Au2AsPO8 (space group P-4) by MACE-MPA-0 (machine-learned potential) → formation energy from the elements -1.09 eV/atom
monoclinic YScC3N6 (space group Cm) by DFT (r2SCAN) → formation energy from the elements -0.93 eV/atom
Y4Ga2N (space group I4/mmm) by r2SCAN+D3(BJ)+SOC (remark: doubtful: it includes the strain energy of another functional's geometry) → formation energy from the elements -0.99 eV/atom
monoclinic TlCu3Se2 (space group C2/m) by MACE-MPA-0 (machine-learned potential) → formation energy from the elements -0.20 eV/atom
HfMoSn2Se8 (space group C2/m), sheet, 1 layer by rVV10 (remark: not the ground state) → formation energy from the elements -0.40 eV/atom
tetragonal Ti8Zn (space group I4/mmm) by vdW-DF2 (remark: doubtful: it includes the strain energy of another functional's geometry) → formation energy from the elements 0.00 eV/atom
monoclinic Pd4AuSn (space group C2/m) by DFT (PBEsol) → formation energy from the elements -0.36 eV/atom
tetragonal MgCu2SnTe4 (space group P-42m) by DFT-LDA (remark: doubtful: it includes the strain energy of another functional's geometry) → formation energy from the elements -0.13 eV/atom
monoclinic Y6P5As (space group C2/m) by DFT (PBEsol) → formation energy from the elements -1.67 eV/atom
tetragonal Y3LuCu4C4 (space group I-42m) by LDA+SOC (remark: doubtful: it includes the strain energy of another functional's geometry) → formation energy from the elements -0.19 eV/atom
monoclinic Hf3Ta2S6Se4 (space group Cm) by MACE-MPA-0 (machine-learned potential) (remark: doubtful: it includes the strain energy of another functional's geometry) → formation energy from the elements -1.25 eV/atom
tetragonal Y3PdZn2 (space group P4/mmm) by DFT-LDA (remark: doubtful: it includes the strain energy of another functional's geometry) → formation energy from the elements -0.53 eV/atom
orthorhombic NiAgIn2 (space group Imm2) by DFT-LDA (remark: doubtful: it includes the strain energy of another functional's geometry) → formation energy from the elements -0.06 eV/atom
C54 RuAl2 by DFT (PBEsol) → formation energy from the elements -0.69 eV/atom
Pt3ZnSb2 (space group Cmcm) by SevenNet-l3i5 (machine-learned potential) → formation energy from the elements -0.42 eV/atom
hexagonal Cu3Ge (space group P63/mmc) by r2SCAN+rVV10 → formation energy from the elements 0.01 eV/atom